DFT results

[r2SCAN+rVV10] clean Ge(001)-2×1 with +1.5% in-plane biaxial strain, reaction SiH2Cl2(g) → SiHCl2* + H* (dissociative adsorption) at the two atoms of one dimer (bare Ge and bare Ge), lateral cell area of 2.64 nm²: R(Si-Ge) in the transition-state geometry, new bond = 2.69 Å, R(H-Ge) in the transition-state geometry, new bond = 1.77 Å, d(Si–H) at the TS (bond cleaved) = 1.64 Å, lower bound on ν‡ (imaginary mode, absolute value) = 75 cm-1